DFT results

1. cubic ScAuZnAl (F-43m): HSE06 volume 17.0 Å³/atom